Q: What does DFT-r2SCAN give for Fe₂CoPt₃ in P2/m, monoclinic?
A: The energy of formation is -0.29 eV/atom.

Task: estimate the SCAN+rVV10 result for In2SnTeO8 in Cmmm (at 2 GPa).
Answer: calculated band gap 1.33 eV

Q: What does DFT-HSE06 give for NbAg₄ in I4/m, tetragonal (-3% isotropic strain within the (001) plane)?
A: The volume is 17.0 Å³/atom.

Task: estimate the DFT-PBEsol result for Ba₂MnO₃ in Immm, orthorhombic (remark: without LO-TO splitting).
Answer: top optical phonon 479 cm-1

Task: estimate the rSCAN result for FeNi₂Ge in Fm3̄m, cubic.
Answer: net moment 0.87 μB/atom

Task: estimate the PBEsol+D3(BJ) result for CsBiS2 in R3m.
Answer: hole mass (harmonic mean over directions) 1.245 m_e

Task: estimate the DFT-r2SCAN result for TiV2 in I4/mmm.
Answer: calculated band gap 0.00 eV

Task: estimate the SevenNet-0 (machine-learned potential) result for RuPt in P4/nmm, tetragonal.
Answer: volume 14.6 Å³/atom

Task: estimate the DFT-HSE06 result for MnWO₄ in P1̄, triclinic (keeping the CuWO₄ lattice).
Answer: calculated band gap 2.87 eV

Task: estimate the DFT-r2SCAN result for LiTiRuBi in F4̄3m, cubic.
Answer: hole mass (harmonic mean over directions) 0.732 m_e

Q: What does DFT-r2SCAN give for Al₃As₂Sb in I4̄m2, tetragonal (+0.75% isotropic strain within the (110) plane)?
A: The lattice constant a is 4.137 Å, the lattice constant c is 17.64 Å, the density is 3.877 g/cm³, the mean distance to the nearest neighbour is 2.516 Å, the shortest distance from Sb to its first shell of neighbours is 2.632 Å and the longest distance from Sb to its first shell of neighbours is 2.632 Å.

Q: What does vdW-DF3-opt2 give for TiNbVW in F4̄3m, cubic (+1.5% isotropic strain within the (001) plane)?
A: The density of states within about 0.2 eV of the Fermi level is 1.678 states/eV per atom, the mean Fermi velocity is 3.777 10⁵ m/s, the energy relative to the unstrained cell is 5.000 meV/atom and the mean in-plane stress, positive in tension is 3.478 GPa.

Q: What does DFT-r2SCAN give for PtIr₂ in P3̄m1, trigonal (remark: without LO-TO splitting)?
A: The top optical phonon is 186 cm-1.

Task: estimate the r2SCAN+D3(BJ) result for PtN₂O₂ in R3̄m, rhombohedral (remark: without LO-TO splitting).
Answer: top optical phonon 2421 cm-1

Task: estimate the PET-OMat-S (machine-learned potential) result for CdZnSeTe in R3m, rhombohedral (keeping the HgZnSeTe lattice).
Answer: lowest optical phonon at the zone centre (negative if imaginary) 36.75 cm⁻¹

Task: estimate the DFT-PBEsol result for Ga7As2Sb5 in R3m.
Answer: volume 26.9 Å³/atom